r²SCAN with semicore states predicts that an O atom (bonded to 1 In and 2 Ga at 1.86 to 2.16 Å) in amorphous InGaZnO4 (sample 6, generated by quenching, no defect introduced) (remark: such values missed their lab check; a learned potential made the glass) has a ¹⁷O quadrupolar coupling constant C_Q of 5.73 MHz.